| Crystal | Symmetry | Method | 400–700 nm absorption cross section per volume of a sphere in water in the small-particle limit [μm²/μm³] | 700–1350 nm absorption cross section per volume of a sphere in water in the small-particle limit [μm²/μm³] |
|---|---|---|---|---|
| CePtAl5 | P4/mmm, tetragonal | r2SCAN | 15 | 5.3 |
| Sr2Pd6ZnSi | C2/m, monoclinic | r2SCAN | 18 | 7.3 |
| La15Mg4In | P4/mmm, tetragonal | r2SCAN | 18 | 3.6 |
| RhTi3Se6 | R-3, rhombohedral | r2SCAN | 17 | 8.2 |
| NbSb | P213, cubic | r2SCAN | 12 | 6.3 |
| Ta3GaC | Cmcm, orthorhombic | r2SCAN | 13 | 4.7 |
| Y6As3PS2 | C2/m, monoclinic | r2SCAN | 9.3 | 19 |
| Nb2Pd3Cu | P4/mmm, tetragonal | r2SCAN | 14 | 3.6 |
| Cu11Ga | Cmmm, orthorhombic | r2SCAN | 28 | 0.91 |
| CaAu3In2 | P6/mmm | r2SCAN | 22 | 4.5 |
| WMo4Al | C2/m, monoclinic | r2SCAN | 8.3 | 3.1 |
| LaPd5Ga2 | Immm | r2SCAN | 16 | 5.1 |
| Ba2Pt2Al | R-3m, rhombohedral | r2SCAN+rVV10 | 24 | 7.1 |
| SrCuZnAl | R3m, rhombohedral | r2SCAN | 29 | 6.2 |
| Rh5AgIn4 | P4/mmm, tetragonal | r2SCAN | 20 | 5.9 |
| Nb2Pd6Pt | C2/m, monoclinic | r2SCAN | 9.1 | 3.7 |